- model structure 3 for the SiO₂-on-Si(001) system, Si atom (bonded to 3 Si at 2.35 to 2.49 Å; 2.0 Å from the defect's centre; 7.8 Å into the Si from the interface) at a Si vacancy (charge 0; 8.8 Å into the Si from the interface) in a stack: DFT-HSE06 (remark: one small model of the interface) intrinsic-atomic-orbital (IAO) charge of Si (ground state) -0.03 e